Eu$_2$H$_2$(BH$_4$)Cl in Cm, No. 8
functional: r2SCAN
density: 4.87 g/cm³
energy above competing phases: 4 meV/atom
cohesive energy: 3.44 eV/atom

lithium gallate (LiGaO$_2$) in Cmc2$_1$, No. 36, no spin
functional: r²SCAN+U
formation energy: -2.2 eV/atom

LiMnCoGe in F$\bar{4}$3m, No. 216
functional: r2SCAN
formation energy: -0.2 eV/atom

rhenium dioxide (ReO$_2$) in Pa$\bar{3}$, No. 205
functional: PBE
shear modulus: 119 GPa
Young's modulus: 310 GPa

Fe$_2$NiPt$_2$ in C2/m, No. 12
functional: r2SCAN
largest atomic moment: 3.25 μB
magnetisation: 1.37 T
size of the spin polarisation at Fermi level: 57 %
lead of parallel spins over the best other order: 79 meV per magnetic atom

Li$_2$Mn$_3$Fe$_2$O$_{10}$ in Cm, No. 8
functional: r²SCAN+U
largest atomic moment: 3.81 μB
magnetisation: 0.21 T
lead of parallel spins over the best other order: -106 meV per magnetic atom

K2Yb2Sb2F in I4/mmm
functional: r2SCAN
density: 5.30 g/cm³
cohesive energy: 3.26 eV/atom
states at Fermi level: 0.83 per eV per atom

KCo$_2$In$_9$ in P6/mmm, No. 191, double counting: fixed, kelvin: 600
functional: PBEsol+DMFT at 600 K with a fixed double counting, paramagnetic
paramagnet's gap by DMFT: 0.0 eV
mass enhancement by DMFT: 1.2
electronic heat capacity coefficient γ by DMFT, per formula unit: 8.1 mJ/(mol K²)
paramagnet's largest lasting local moment along one axis by DMFT: 0.1 μB
largest instantaneous local moment along one axis by DMFT: 1.38 μB

B$_{14}$Se$_5$ in Cm, No. 8
functional: HSE06
theoretical band gap: 2.9 eV

OsGa$_2$As$_6$ in P$\bar{1}$, No. 2
functional: r2SCAN
magnetic moment: 0.0 μB/atom

Ni7Ti2O11 in C2/m
functional: r²SCAN+U
remark: the magnetic order is undecided
largest atomic moment: 1.66 μB
magnetisation: 0.12 T
lead of parallel spins over the best other order: -85 meV per magnetic atom

BeCrN$_2$ in R3m, No. 160
functional: HSE06
theoretical band gap: 1.0 eV